Calculated properties

When Ga3Al5 in Cmmm is calculated with PBEsol, the calculated bandgap is 0.00 eV. We ran HSE06 on MgCN2 in P63/mmc (under 1.5 GPa) and found that its calculated bandgap is 4.92 eV.